Simulation summary

ZrSiC<sub>2</sub> (P3m1) by GGA-PBEsol -> calculated energy gap 0.84 eV
AlGaB<sub>2</sub>P<sub>4</sub> (Cm) by RPA@r²SCAN -> E<sub>f</sub> -0.40 eV atom⁻¹
YGe<sub>3</sub> (Cmcm), uniaxial strain ∥ [010]: +2%, transverse dimensions constant by r²SCAN -> average DOS within approximately ±0.2 eV of the Fermi level 0.284 states/eV per atom, elastic strain energy 3.736 meV/atom, stress along the uniaxial loading direction (positive for tension) 2.795 GPa
Ba2AgO2F (R-3m) by GGA-PBEsol -> C<sub>33</sub> 54.68 GPa, C<sub>44</sub> 12.00 GPa, isotropic Poisson ratio (VRH) 0.384, polycrystalline P-wave velocity 3.525 km/s, aggregate shear-wave velocity V<sub>S</sub> 1.532 km/s, Debye temperature Θ<sub>D</sub> from the average sound velocity 183.9 K
HfTiO4 (I41md) by GGA-PBEsol -> cell volume per atom 11.4 Å^3/atom
Ga<sub>2</sub>Zn<sub>2</sub>YSr (P-3m1) by SevenNet-l3i5 (machine-learned potential) -> C<sub>44</sub> 18.87 GPa, isotropic Poisson ratio (VRH) 0.309, polycrystalline P-wave velocity 3.793 km/s, aggregate shear-wave velocity V<sub>S</sub> 1.994 km/s, Debye temperature Θ<sub>D</sub> from the average sound velocity 234.0 K
NaSrBa<sub>2</sub> (Cmm2), in the Ba<sub>2</sub>SrCa lattice by GGA-PBEsol -> average nearest-neighbor distance 3.936 Å, ⟨d<sub>NN</sub>⟩ (Na site, 14-fold coordination) 4.251 Å
MnBaCs<sub>2</sub>Br<sub>6</sub> (P-3m1) by PET-OMat-S (machine-learned potential) -> cell volume per atom 44.3 Å^3/atom
Ge2SeS2 (Cc) by GGA-PBEsol -> static dielectric constant κ 9.7
PtLaSi (I4<sub>1</sub>md), (001) biaxial strain, ε<sub>∥</sub> = -1.5%, ε<sub>⊥</sub> = 0 by vdW-DF-cx -> average DOS within approximately ±0.2 eV of the Fermi level 0.628 states/eV per atom, elastic strain energy 7.706 meV/atom, average in-plane normal stress (+ tensile, − compressive) -3.878 GPa
Ag<sub>2</sub>O<sub>3</sub> (Fdd2) by SevenNet-0 (machine-learned potential) -> E<sub>f</sub> 0.05 eV atom⁻¹ [measured: formation enthalpy = 33.9 kJ/mol (298 K)]
Ga<sub>2</sub>CuTa (P4/mmm) by BLYP -> average DOS within approximately ±0.2 eV of the Fermi level 0.261 states/eV per atom, mean carrier speed at the Fermi energy 6.849 10⁵ m/s
Rb2OsO2F4 (C2/m), +0.75% shear strain between [010] and [100] by r²SCAN+D3(BJ)-ATM (remark: without LO-TO splitting) -> highest-frequency Γ mode without LO–TO splitting 957 cm^-1
ZnLiKSe<sub>2</sub> (I-4m2) by evGW0@r²SCAN -> calculated energy gap 3.55 eV
In<sub>2</sub>Zn<sub>2</sub>MgSe<sub>6</sub> (P1), (100) in-plane biaxial strain of -2% by HSE -> calculated energy gap 1.91 eV
SrCuBi (P63/mmc) by DFT-LDA -> minimum optical phonon frequency ω<sub>min</sub> at the Γ point (imaginary modes negative) 48.99 cm^-1